With r2SCAN, we obtain for GaGe₂Si₂As (space group No. 156) a shear modulus G of 58 GPa and an E of 140 GPa.
With r2SCAN, we obtain for TaTi₄N₅ (space group No. 12) a shear modulus G of 191 GPa and an E of 474 GPa.